{"formula": "(001)-oriented Cu₂LiKBr₄ surface", "sg": "I222, No. 23", "case": "film thickness 4.2 Å", "xc": "r²SCAN", "surface energy [J/m2]": 0.1}
{"formula": "ZrS₂", "sg": "R3̄m, No. 166", "experimental value": "ZrS2 (phase not stated): band gap 1.7 eV (bulk)", "xc": "MS2", "computed band gap [eV]": 1.2}
{"formula": "K8CoCuP4", "sg": "P2/m", "xc": "GGA-PBEsol", "energy of formation [eV/atom]": -0.2}
{"formula": "RhCoRu₆Sc₈", "sg": "Cmmm, No. 65", "xc": "PET-OMat-S (machine-learned potential)", "energy of formation [eV/atom]": -0.6}
{"formula": "Ga₅InP₆", "sg": "P2, No. 3", "case": "neutral gallium monovacancy (V_Ga) (site 3 of 3), 24-atom host supercell, chemical potentials taken from the elemental phases", "xc": "LAK", "remark": "doubtful: it includes the strain energy of another functional's geometry", "defect formation energy [eV]": 4.9}
{"formula": "RhZr₄Ge", "sg": "I422, No. 97", "case": "substitutional niobium impurity at the zirconium site (Nb_Zr), substituted fraction x = 1/16", "xc": "r²SCAN", "substitution energy [eV]": 0.6}
{"formula": "ZrInSn", "sg": "Cmcm", "xc": "r²SCAN+SOC", "density of states within about 0.2 eV of the Fermi level [states/eV per atom]": 0.479}
{"formula": "TiHfN₂Se", "sg": "C2/m, No. 12", "xc": "PET-OMat-S (machine-learned potential)", "energy of formation [eV/atom]": -1.5}